Simulation summary

According to DFT (PBEsol), tetragonal GePtSi (P4/nmm) has a (ρλ)_ab of 12.94 10⁻¹⁶ Ω m², an out-of-plane (c-axis) ρλ product of 11.11 10⁻¹⁶ Ω m², a polycrystalline Poisson's ratio ν (Hill average) of 0.447, a longitudinal sound velocity v_l (polycrystalline) of 4.121 km s⁻¹, a speed of sound (shear waves, polycrystal) of 1.273 km s⁻¹ and a Debye temperature from elastic constants of 168.0 K.

At the r2SCAN meta-GGA level, Y2N (P-3m1) shows a (ρλ)_ab of 13.69 10⁻¹⁶ Ω m² and an out-of-plane (c-axis) ρλ product of 18.16 10⁻¹⁶ Ω m².

According to r2SCAN meta-GGA, tetragonal MoNi2Ru (I-4m2) has a (ρλ)_ab of 10.62 10⁻¹⁶ Ω m² and an out-of-plane (c-axis) ρλ product of 7.937 10⁻¹⁶ Ω m².

At the r2SCAN meta-GGA level, AuCuAl (P3m1) shows a (ρλ)_ab of 9.551 10⁻¹⁶ Ω m² and an out-of-plane (c-axis) ρλ product of 10.13 10⁻¹⁶ Ω m².